As measured, LaAg (Pm-3m) has a band gap of 0 eV (a metal, no gap). Within PBEsol, orthorhombic intermetallic LaAg [No. 63] is found to have a calculated band gap of 0.00 eV.

Within r2SCAN+rVV10, monoclinic GeS$_5$TeZr$_2$ [No. 8] is found to have a calculated band gap of 0.97 eV.

CdCuGe2P4 [I-4] was studied in HSE06, where its calculated band gap equals 0.00 eV.

tetragonal CaHgF$_4$ (calcium mercury fluoride) [No. 123] was studied in HSE06, where its calculated band gap equals 4.40 eV.

Within TASK, solid hydrogen peroxide (HO) ((110) biaxial strain, ε = +2.4%) is found to have a calculated band gap of 6.49 eV.

Within HISS, fluorite-type NiSi$_2$ ((110) biaxial strain, ε = -1.5%) is found to have a calculated band gap of 0.00 eV.

cubic Sr$_3$CaCl$_8$ (strontium calcium chloride) [No. 221] was studied in evGW@r2SCAN, where its calculated band gap equals 8.17 eV.

Ag2Fe2TeS3 [C2] was studied in PBEsol (remark: not the ground state; doubtful), where its calculated band gap equals 0.00 eV.

Cs2NaP [P63/mmc] was studied in vdW-DF3-opt2, where its calculated band gap equals 0.41 eV.

Within optPBE-vdW, hexagonal intermetallic Ti$_2$Al [No. 189] is found to have a calculated band gap of 0.00 eV.

Within PBE0, monoclinic Mg$_4$STe$_3$ [No. 8] ((001) biaxial strain, ε = -2%) is found to have a calculated band gap of 3.43 eV.

Within HISS+SOC, Ag2Au3Zn [P4/mmm] is found to have a calculated band gap of 0.00 eV.